DFT results

GGA-PBEsol predicts that the Σ11 (332)[1-10] symmetric tilt grain boundary in diamond-cubic C (remark: not checked against measurements) has a specific grain boundary energy of 2.275 J m⁻².
GGA-PBEsol gives polar orthorhombic (Pca21) HfO2 with Al on 3.12% of the cation sites and Nb on 3.12% of the cation sites (fully relaxed, single Hf30AlNbO64 SQS) (remark: not checked against measurements) a ⟨ε∞⟩ of 5.17.
r²SCAN predicts that vacancy-assisted copper migration in CTa in Fm-3m, No. 225 (at a Ta lattice site with a paired Ta vacancy, rich limits bounded by the pure elements or by spontaneously forming vacancies, no competing compounds included) (remark: this method missed its lab check; diffusion in real samples may be far faster) has an activation energy of diffusion with equilibrium vacancies, Ta-rich of 6.81 eV and an activation energy of diffusion with equilibrium vacancies, C-rich of 6.18 eV.
TASK gives CrB-type AlHf (remark: not checked against measurements) a Fermi surface area (both spin channels included) of 24.2 Å⁻², an average Fermi velocity of 6.62 ×10⁵ m/s and a density of states at the Fermi level of 0.461 states/(eV atom).
GGA-PBEsol gives Si substituting for Co at the coincidence interface of B20 CoSi(001) with bcc Ta(110) (one antisite atom per 1.15 nm², matched at 6:15 surface cells, rotated by 1°, Ta strained by 2.7% and -3.2%) (remark: not checked against measurements; an idealized interface, with no sites tried inside the Ta; the interface was relaxed in a higher electronic state) a ΔE_seg for the lowest-energy segregation site, bulk CoSi substitutional reference (negative = attractive) of -2.31 eV.
r²SCAN gives the (H_i + N_i) complex in GaN (in the q = 0 charge state) (remark: such values missed their lab check) a N 1s initial-state CLS (binding-energy scale, perfect-crystal reference) of one atom at a distance of 0.5 Å from the defect centre of 0.96 eV, a N 1s initial-state CLS (binding-energy scale, perfect-crystal reference) of one atom at a distance of 1.7 Å from the defect centre of -0.48 eV, a N 1s initial-state CLS (binding-energy scale, perfect-crystal reference) of one atom at a distance of 2.5 Å from the defect centre of -0.06 eV, a N 1s initial-state CLS (binding-energy scale, perfect-crystal reference) of one atom at a distance of 2.6 Å from the defect centre of 0.25 eV, a N 1s initial-state CLS (binding-energy scale, perfect-crystal reference) of one atom at a distance of 2.7 Å from the defect centre of -0.13 eV and a N 1s initial-state CLS (binding-energy scale, perfect-crystal reference) of one atom at a distance of 2.8 Å from the defect centre of 0.08 eV.
scalar-relativistic r2SCAN gives a free pair of neutral technetium and bismuth atoms (lowest electronic state found, relative to the separated-atom limit) (remark: not checked against measurements; r2SCAN's free Tc atom has a configuration that isn't the lowest in CCSD(T); lacks spin-orbit coupling, which matters here) a potential energy of interaction with the atoms 1.2 Å apart of 133.8 eV, a potential energy of interaction with the atoms 1.3 Å apart of 89.23 eV, a potential energy of interaction with the atoms 1.4 Å apart of 59.44 eV, a potential energy of interaction with the atoms 1.5 Å apart of 39.68 eV, a potential energy of interaction with the atoms 1.6 Å apart of 25.66 eV and a potential energy of interaction with the atoms 1.8 Å apart of 9.591 eV.
rev-vdW-DF2//r2SCAN+rVV10 gives the reaction Hf(NEtMe)4 → Hf(NEtMe)3* + NEtMe* (dissociative adsorption) on uncovered Si(100)-p(2×2) with buckled surface dimers (1.18 nm² slab cell) (remark: r2SCAN+rVV10 missed its lab check on barriers; a higher saddle may lie on the way; a lower path may exist; crowded by its periodic images; the saddle may be that of another motion) an activation barrier relative to the adsorbed state of 1.65 eV and a TS energy vs. separated reactants of -2.10 eV.